According to DFT-r2SCAN, ZnInGa4 (space group C2/m, no. 12) has a magnitude of the In quadrupole coupling constant of 45.1 MHz and a highest ν_NQR(In) of 7.50 MHz. According to DFT-r2SCAN, Cu2MgSnSe4 (copper magnesium tin selenide) (space group P-42m, no. 111) has a magnitude of the Mg quadrupole coupling constant of 0.335 MHz, a highest ν_NQR(Mg) of 0.101 MHz, a Vzz(Sn) of 0.26 ×10²¹ V/m², a quadrupole asymmetry parameter for tin of 0.00, a Vzz(Se) of 28.4 ×10²¹ V/m² and a quadrupole asymmetry parameter for selenium of 0.17. At the r2SCAN+rVV10 level, Cs2ThBrCl5 (space group I4mm, no. 107) shows a magnitude of the Th quadrupole coupling constant of 438 MHz, a highest ν_NQR(Th) of 131 MHz, a Vzz(Br) of 2.08 ×10²¹ V/m², a quadrupole asymmetry parameter for bromine of 0.00, a magnitude of the Br quadrupole coupling constant of 15.5 MHz and a highest ν_NQR(Br) of 7.76 MHz. According to DFT-r2SCAN, SrCa2Ni9 (space group R-3m, no. 166) has a magnitude of the Ca quadrupole coupling constant of 0.282 MHz and a highest ν_NQR(Ca) of 0.060 MHz. According to DFT-r2SCAN, BaPdIn2Sn (space group I4mm, no. 107) has a magnitude of the In quadrupole coupling constant of 199 MHz, a highest ν_NQR(In) of 33.2 MHz, a Vzz(Sn) of -1.29 ×10²¹ V/m² and a quadrupole asymmetry parameter for tin of 0.00. At the r2SCAN+U level, CrNbF6 (space group P-1) shows a magnitude of the Nb quadrupole coupling constant of 35.8 MHz and a highest ν_NQR(Nb) of 5.95 MHz. According to r2SCAN+rVV10, RbNaSr2Br6 (space group R3, no. 146) has a magnitude of the Na quadrupole coupling constant of 0.184 MHz and a highest ν_NQR(Na) of 0.092 MHz. According to DFT-r2SCAN, LiNbO3-type lithium tantalate has a magnitude of the Ta quadrupole coupling constant of 318 MHz, a highest ν_NQR(Ta) of 68.1 MHz, a Vzz(O) of 2.10 ×10²¹ V/m², a quadrupole asymmetry parameter for oxygen of 0.70, a magnitude of the O quadrupole coupling constant of 1.30 MHz and a highest ν_NQR(O) of 0.361 MHz. According to r2SCAN+rVV10, CsNdZnSe3 (space group Cmcm, no. 63) has a magnitude of the Zn quadrupole coupling constant of 12.4 MHz and a highest ν_NQR(Zn) of 3.70 MHz. According to DFT-r2SCAN, K2Pt(H2O2)(CN)4 (space group C2/c, no. 15) has a magnitude of the O quadrupole coupling constant of 17.3 MHz, a highest ν_NQR(O) of 4.77 MHz, a Vzz(H) of 3.06 ×10²¹ V/m², a quadrupole asymmetry parameter for hydrogen of 0.23, a magnitude of the H quadrupole coupling constant of 0.211 MHz and a highest ν_NQR(H) of 0.171 MHz. According to r2SCAN+rVV10, KSrCuBr4 (space group P21/m, no. 11) has a magnitude of the Sr quadrupole coupling constant of 33.2 MHz, a highest ν_NQR(Sr) of 5.37 MHz, a Vzz(Cu) of -0.56 ×10²¹ V/m², a quadrupole asymmetry parameter for copper of 0.05, a magnitude of the Cu quadrupole coupling constant of 2.97 MHz and a highest ν_NQR(Cu) of 1.48 MHz. At the r2SCAN+U+rVV10 level, NaAgCoBr4 (space group I-4, no. 82) shows a magnitude of the Br quadrupole coupling constant of 103 MHz and a highest ν_NQR(Br) of 58.7 MHz.